a rearranged form of amorphous SiO2 with F, after replacing 4.1 O per nm² by 2 F each (1.45 nm² cell) was studied in r2SCAN+rVV10 (remark: a rebuilt layer, which a real surface needn't reach; from a provisional projection; one patch of a glass that a learned potential made), where its mean F-Si ICOHP (added F bonded to 1 Si) equals -9.15 eV and its mean F-Si bond order ICOBI (added F bonded to 1 Si) equals 0.68. A Zn atom (bonded to 3 O; 3.44 Å from the defect) at an O vacancy holding two H (charge 0; as two H on metals; the missing O was bonded to 1 In, 1 Ga and 2 Zn; nearest metals In at 1.9 Å, Zn at 2.4 Å, Zn at 2.4 Å, Ga at 2.7 Å and Zn at 3.4 Å) in amorphous In-Ga-Zn oxide (In:Ga:Zn = 1:1:2) was studied in HSE06 on r2SCAN geometries (remark: such values missed their lab check; a learned potential made the glass; includes a lasting rearrangement of the glass), where its quadrupole coupling C_Q of ⁶⁷Zn equals 51.6 MHz. Within transition-state theory on rev-vdW-DF2//r2SCAN+rVV10, the reaction Ru(EtCp)* + H2 → RuH(EtCp)* + H* (with that H on an atom that held the fragment) on β-Si3N4(0001) with 6.0 OH and 6.0 NH per nm², carrying the product of O-H* + Ru(EtCp)2 → O-Ru(EtCp)* + EtCpH (10 Pa gas pressure, 1.50 nm² cell) (remark: not checked against measurements; includes a rearrangement of the surface; the slab has a lower form) is found to have a Arrhenius activation energy of the reaction from the adsorbed state (250 °C) of 0.98 eV, a log10 of the rate constant of the reaction from the adsorbed state in s⁻¹ (250 °C) of 3.3 and a log10 of the forward rate per site in s⁻¹, ignoring the reverse reaction (250 °C) of -3.6. Co(PF3)3 adsorbed on Si-terminated CoSi2(111) was studied in rev-vdW-DF2, where its net Bader charge on the adsorbate equals -0.27 e, its work function change on adsorption (one adsorbate per 1.49 nm²) equals 0.25 eV and its highest harmonic wavenumber of the adsorbate equals 856 cm-1.